DFT results

At the GW (G0W0 from PBE) level, MoTa2O8 (Cmm2, No. 35) shows a calculated band gap Eg of 2.5 eV.
According to TASK, AgC2N3 (silver(I) dicyanamide) (Cmcm, No. 63) (uniaxially strained by +1% along [001]) has a calculated band gap Eg of 4.1 eV.
At the HSE06@PBE level, Li2HCl (R-3m) shows a calculated band gap Eg of 5.1 eV.
According to DFT-HSE06, Zn2PbSrO2S2 (P3m1, No. 156) (uniaxially strained by -1.2% along [11-20]) has a calculated band gap Eg of 3.3 eV.
According to HSE06+D3(BJ), C6H5I2N (P2_12_12_1, No. 19) (ε_biax = +1% in the (010) plane) has a calculated band gap Eg of 3.8 eV.
At the optB86b-vdW level, Al5Ru2Ta (I4/mmm, No. 139) (P = 6 GPa) shows a calculated band gap Eg of 0.0 eV.
At the DFT-HSE06 level, SnCdBeSiP4 (I-4, No. 82) shows a calculated band gap Eg of 1.5 eV.
At the DD-r2SCANH level, BaPtO3 (barium platinate) (P6_3/mmc, No. 194) (lattice fixed to that of BaNiO3) shows a calculated band gap Eg of 2.4 eV.